First-principles data

Calculations on the (100) surface of Ba4Ga4SnSe12 (P-421c) (ending in Se over Ga and BaSe, from the bulk band edges) with HSE06 hybrid DFT yield an EA of 3.24 eV.